1. clean (110) surface of tungsten, C atom (bonded to 3 H and C) of intact adsorbed BuNH2, surface concentration Γ = 0.88 nm⁻²: RPBE ΔSCF on r2SCAN+rVV10 geometries (remark: its lab check passed, but had no case like this; the hole is probably overscreened in this small cell) C 1s core-level binding energy (CLBE, Fermi-level reference, aligned to one measured peak) 284.89 eV
2. In-Ga-Zn oxide (amorphous, 2:1:3 metal atomic ratio), 36 Zn atoms, no defects, quench #6: DFT (r2SCAN) (remark: not checked against measurements; a learned potential made the glass) mean Zn 1s core-level binding-energy shift in the initial-state approximation for the 26 sites bonded to 4 O, with respect to the mean of all Zn sites 0.07 eV, mean Zn 1s core-level binding-energy shift in the initial-state approximation for the 10 sites bonded to 5 O, with respect to the mean of all Zn sites -0.19 eV